First-principles data

[r²SCAN] TiNi2Si6 in C2/m: volume = 14.0 A^3/atom
[r²SCAN] Al4 Cr1 Ru5 (101) surface in P4/mmm, tetragonal, slab thickness = 11.6 Å (remark: doubtful): mean nearest-neighbour (NN) spacing = 2.509 Å, film thickness t from the outermost nuclear positions = 10.74 Å, shortest interatomic contact = 2.424 Å
[GGA-PBEsol] BaAuZnIn in R3m, neutral N interstitial, 32-atom cell, from the pure elements: energy of formation = -0.52 eV
[r²SCAN] Ir1 Ni1 Ta1 Zn1 (100) surface in I-4m2, tetragonal, slab thickness = 5.8 Å: mean nearest-neighbour (NN) spacing = 2.567 Å, film thickness t from the outermost nuclear positions = 4.224 Å, shortest interatomic contact = 2.460 Å
[GGA-PBEsol] Al1 Nb2 Zr1 in P4/mmm, tetragonal, neutral Zr vacancy, 32-atom supercell, referenced to the pure elements: energy of formation = 2.95 eV
[TM] Co2NiCuAl4 in Amm2, neutral Cu vacancy, 32-atom cell, from the pure elements (remark: doubtful: it includes the strain energy of another functional's geometry): energy of formation = 0.38 eV
[HLE16] Bi1 La1 O4, (001)-cut slab, ≈10-Å-thick layer with the outermost O substituted by S, indices in the ordered crystal's lattice basis: valence band maximum below the vacuum level = 7.26 eV
[r2SCAN+SOC] TaNbC2 in I41/amd, (101) surface, 11.9 Å film: surface formation energy = 2.34 J/m²